First-principles data

## InGaZnO$_4$ in the amorphous phase, O atom (bonded to 1 In and 2 Ga; 3.06 Å from the defect) at an O vacancy (charge 0; the missing O was bonded to 3 In and 1 Ga; nearest metals In at 1.8 Å, In at 2.0 Å, In at 2.2 Å, Ga at 2.4 Å and Ga at 3.3 Å)
HSE06 on r2SCAN geometries results
remark: such values missed their lab check; a learned potential made the glass
electric quadrupole coupling constant C_Q of the O-17 nucleus: 5.44 MHz